Simulation summary

crystal & symmetry & case & measured & functional & remark & result \\
\hline
intermetallic YHfRu2 & P4/mmm & - & - & OFR2 & - & DOS within ~0.4 eV of E_F 0.502 states/eV per atom \\
intermetallic Nb2WAl & P4/mmm & - & - & HSE06 & - & DOS within ~0.4 eV of E_F 0.520 states/eV per atom; maximum phonon frequency at Γ (simulation cell) 330.7 1/cm \\
copper iron disulfide & C2 & - & - & r2SCAN & - & DOS within ~0.4 eV of E_F 0.817 states/eV per atom \\
ZrClBr2 & Ama2 & - & - & rev-vdW-DF2 & - & DOS within ~0.4 eV of E_F 0.718 states/eV per atom \\
zirconium tungsten tin selenide ZrWSn2Se8 & C2/m & - & - & PBEsol & - & DOS within ~0.4 eV of E_F 0.454 states/eV per atom; Hill-averaged shear modulus G_H 16.18 GPa; Hill Young's modulus E_H 41.05 GPa; maximum phonon frequency at Γ (simulation cell) 233.7 1/cm; ν_VRH 0.269; isotropic aggregate V_P 2.864 km s⁻¹ \\
PtMn & P4/mmm & +2.25% biaxial strain in the (110) plane, other dimensions held & unstrained PtMn (tetragonal, P4/mmm): ordered moment = 4.3 μB (for Mn, 290 K) & WC & - & DOS within ~0.4 eV of E_F 0.478 states/eV per atom; largest single-site spin moment (m_max) 3.743 μ_B \\
Cd3Zn3O2Te4 & Cm & - & - & PBEsol & - & DOS within ~0.4 eV of E_F 0.166 states/eV per atom \\
calcium molybdenum oxide CaMo2O5 & P2_1/m & +3% biaxial strain parallel to (100) & - & PBEsol & doubtful: it relaxed to a cell whose proportions differ from the given one's by over 8% & DOS within ~0.4 eV of E_F 0.456 states/eV per atom; strain energy per atom 15.37 meV atom⁻¹; mean in-plane stress σ_∥ (positive = tensile) 6.077 GPa \\
NbSe2 & C2/m & - & - & LDA & - & DOS within ~0.4 eV of E_F 0.555 states/eV per atom \\
titanium platinum germanide TiPtGe & P-6m2 & - & - & r2SCAN & - & DOS within ~0.4 eV of E_F 0.492 states/eV per atom \\
scandium aluminum gallium silicide Sc6AlGaSi4 & C2/m & +1.6% biaxial strain parallel to (001) & - & PBEsol & - & DOS within ~0.4 eV of E_F 0.569 states/eV per atom; strain energy per atom 7.207 meV atom⁻¹; mean in-plane stress σ_∥ (positive = tensile) 3.798 GPa \\
intermetallic CoNi5 & P2/m & - & - & PBEsol & - & DOS within ~0.4 eV of E_F 1.339 states/eV per atom; degree of spin polarisation around E_F -70.01 %; maximum phonon frequency at Γ (simulation cell) 308.8 1/cm; largest single-site spin moment (m_max) 1.767 μ_B \\
SrCu2O3 & Cmmm & - & - & MN12-L & - & DOS within ~0.4 eV of E_F 0.295 states/eV per atom \\
intermetallic Sr8CoIrAu2 & I4/mmm & - & - & HSE06 & doubtful: the run may have ended in a false, metastable or unconverged electronic or spin state & DOS within ~0.4 eV of E_F 0.508 states/eV per atom; degree of spin polarisation around E_F 0.12 %; ΔH_mix relative to Sr4IrAu (P4/mmm) and Sr4CoAu (P4/mmm) 17.51 meV atom⁻¹ \\
intermetallic Hg2AuCu & P4/mmm & - & - & LDA & - & DOS within ~0.4 eV of E_F 0.302 states/eV per atom \\
zirconium niobium carbide ZrNb5C6 & P4/mmm & - & - & PBEsol & - & DOS within ~0.4 eV of E_F 0.354 states/eV per atom; Hill-averaged shear modulus G_H 209.7 GPa; Hill Young's modulus E_H 511.9 GPa; elastic stiffness c11 564.4 GPa; elastic stiffness c12 234.0 GPa; elastic stiffness c13 113.8 GPa \\
intermetallic Sc2IrCu & Immm & - & - & HSE06 & - & DOS within ~0.4 eV of E_F 0.468 states/eV per atom \\
AlB2-type zirconium boride & P6/mmm & - & - & BEEF-vdW & - & DOS within ~0.4 eV of E_F 0.112 states/eV per atom \\
CoNiHg2 & P4/mmm & - & - & rev-vdW-DF2 & - & DOS within ~0.4 eV of E_F 1.171 states/eV per atom; degree of spin polarisation around E_F -43.46 %; largest single-site spin moment (m_max) 1.080 μ_B \\
scandium rhodium platinum boride ScRh2PtB & P4/mmm & - & - & r2SCAN & - & DOS within ~0.4 eV of E_F 0.139 states/eV per atom \\
hafnium gallium antimonide HfGaSb & P4/nmm & - & - & OFR2 & - & DOS within ~0.4 eV of E_F 0.698 states/eV per atom \\
Hf6Se5S & P-62m & - & - & LDA & - & DOS within ~0.4 eV of E_F 0.336 states/eV per atom \\
Mn8B3C & P422 & - & - & PBEsol+SOC & - & DOS within ~0.4 eV of E_F 1.060 states/eV per atom \\
intermetallic HfPd3 & Pm-3m & - & - & PBEsol & - & DOS within ~0.4 eV of E_F 0.447 states/eV per atom; maximum phonon frequency at Γ (simulation cell) 217.2 1/cm \\